Calculated properties

Compound	Space group	System	Theory	Remark	Result
beta-Ga2O3	C2/m	interstitial Ag	DD-RSH-CAM	a lower state may be missing; this method missed its lab check on levels	zero-phonon energy for electron capture at a centre of charge +2 3.84 eV; lattice relaxation energy for electron capture by the +2 charge state 1.03 eV; mean phonon energy ħω for electron capture at q = +2 69 meV; classical electron capture barrier ΔE_b (initial charge +2) 1.92 eV; PL peak position for radiative electron capture by the +2 charge state 2.81 eV; emission linewidth at 300 K for electron capture by the +2 charge state 0.67 eV
4H-SiC	P63mc	zirconium replacing carbon, Wyckoff 2a site, 4-fold coordinated by Si, mean neighbour distance 1.89 Å	r²SCAN with HSE06 band edges	-	zero-phonon transition energy for hole capture by the q = +1 defect 1.72 eV; d_FC (hole capture, initial charge state +1) 0.39 eV; average phonon energy ⟨ħω⟩ for hole trapping at a defect of charge +1 61 meV; classical nonradiative hole-trapping barrier (defect charge +1 before capture) 1.13 eV; full width at half maximum of the emission band at 300 K for hole capture at charge +1 0.40 eV
HfSiO4	I41/amd	tantalum replacing hafnium	DD-RSH-CAM	this method missed its lab check on levels	zero-phonon transition energy for hole capture by the q = 0 defect 5.62 eV; d_FC (hole capture, initial charge state 0) 0.98 eV; average phonon energy ⟨ħω⟩ for hole trapping at a defect of charge 0 98 meV; lower-bound Huang-Rhys factor for capture of a hole by the defect with charge 0 10.0; classical nonradiative hole-trapping barrier (defect charge 0 before capture) 5.52 eV; luminescence peak if a centre of charge 0 captures a hole radiatively 4.64 eV
2H-MoS2	P63/mmc	gold interstitial	DD-RSH-CAM	a lower state may be missing; a charge may not be stable; this method missed its lab check on levels	zero-phonon transition energy for hole capture by the q = 0 defect 1.19 eV; d_FC (hole capture, initial charge state 0) 0.19 eV; luminescence peak if a centre of charge 0 captures a hole radiatively 0.99 eV; full width at half maximum of the emission band at 300 K for hole capture at charge 0 0.24 eV
rutile TiO2	P42/mnm	interstitial Zn	DD-RSH-CAM	a lower state may be missing; this method missed its lab check on levels	zero-phonon transition energy for hole capture by the q = +1 defect 3.49 eV; d_FC (hole capture, initial charge state +1) 1.11 eV; average phonon energy ⟨ħω⟩ for hole trapping at a defect of charge +1 83 meV; lower-bound Huang-Rhys factor for capture of a hole by the defect with charge +1 13.4; classical nonradiative hole-trapping barrier (defect charge +1 before capture) 1.29 eV; luminescence peak if a centre of charge +1 captures a hole radiatively 2.39 eV
bixbyite In2O3	Ia-3	chlorine interstitial	r²SCAN with HSE06 band edges	a lower state may be missing; a charge may not be stable	zero-phonon transition energy for hole capture by the q = -1 defect 1.84 eV; d_FC (hole capture, initial charge state -1) 0.70 eV; average phonon energy ⟨ħω⟩ for hole trapping at a defect of charge -1 30 meV; lower-bound Huang-Rhys factor for capture of a hole by the defect with charge -1 23.1; classical nonradiative hole-trapping barrier (defect charge -1 before capture) 0.46 eV; full width at half maximum of the emission band at 300 K for hole capture at charge -1 0.47 eV
tetragonal BaTiO3	P4mm	As on Ba's site	DD-RSH-CAM	the perfect host is probably unstable at 0 K	zero-phonon energy for electron capture at a centre of charge +2 3.07 eV; lattice relaxation energy for electron capture by the +2 charge state 1.74 eV; mean phonon energy ħω for electron capture at q = +2 65 meV; classical electron capture barrier ΔE_b (initial charge +2) 0.25 eV; PL peak position for radiative electron capture by the +2 charge state 1.33 eV; emission linewidth at 300 K for electron capture by the +2 charge state 0.86 eV
monoclinic HfO2	P21/c	manganese interstitial	DD-RSH-CAM	a lower state may be missing; this method missed its lab check on levels	zero-phonon energy for electron capture at a centre of charge +3 3.51 eV; lattice relaxation energy for electron capture by the +3 charge state 1.20 eV; mean phonon energy ħω for electron capture at q = +3 65 meV; lower limit of the Huang-Rhys parameter for electron capture at q = +3 18.5; classical electron capture barrier ΔE_b (initial charge +3) 1.11 eV; PL peak position for radiative electron capture by the +3 charge state 2.31 eV
polar orthorhombic ZrO2	-	tungsten replacing zirconium	DD-RSH-CAM	-	zero-phonon transition energy for hole capture by the q = +1 defect 3.67 eV; d_FC (hole capture, initial charge state +1) 1.13 eV; average phonon energy ⟨ħω⟩ for hole trapping at a defect of charge +1 76 meV; lower-bound Huang-Rhys factor for capture of a hole by the defect with charge +1 14.9; classical nonradiative hole-trapping barrier (defect charge +1 before capture) 1.42 eV; luminescence peak if a centre of charge +1 captures a hole radiatively 2.54 eV
hexagonal CdS	-	chromium interstitial	HSE06 hybrid DFT	a lower state may be missing; this method missed its lab check on levels	zero-phonon transition energy for hole capture by the q = +1 defect 1.23 eV; d_FC (hole capture, initial charge state +1) 0.83 eV; average phonon energy ⟨ħω⟩ for hole trapping at a defect of charge +1 22 meV; lower-bound Huang-Rhys factor for capture of a hole by the defect with charge +1 38.3; classical nonradiative hole-trapping barrier (defect charge +1 before capture) 0.05 eV
zinc-blende GeSi	F-43m	Ca on Ge's site	r²SCAN with HSE06 band edges	not converged with the cell's size	zero-phonon transition energy for hole capture by the q = -2 defect 0.69 eV
AlN	-	lead replacing aluminum	HSE06 hybrid DFT	a charge may not be stable; this method missed its lab check on levels	zero-phonon transition energy for hole capture by the q = 0 defect 3.48 eV; d_FC (hole capture, initial charge state 0) 0.89 eV; average phonon energy ⟨ħω⟩ for hole trapping at a defect of charge 0 75 meV; lower-bound Huang-Rhys factor for capture of a hole by the defect with charge 0 12.0; classical nonradiative hole-trapping barrier (defect charge 0 before capture) 1.87 eV; luminescence peak if a centre of charge 0 captures a hole radiatively 2.58 eV